Computed values

Calculations on grain-boundary Cr in fcc Ir, S11 (113)[1-10] symmetric tilt boundary (substituting for Ir 2.3 Å from the boundary plane, one solute atom per 0.86 nm²) with r2SCAN (remark: this method missed its lab check) yield a segregation energy relative to a substitutional site in bulk Ir (negative = favorable segregation) of 0.03 eV.